DFT results

| Crystal | Space group | Case | Method | Formation energy calculated with the BEEF-vdW functional [eV per atom] | Standard deviation σ_BEEF of the formation energy E_f [eV per atom] | Spread in the energy relative to the mixture of competing phases [meV/atom] | Fraction of ensemble samples in which its formation from the competing phases is energetically favourable [%] |
|---|---|---|---|---|---|---|---|
| Sc3Zr2N | P63/mmc | compare: mixture | BEEF-vdW | -0.592 | 0.091 | 18 | 0.00 |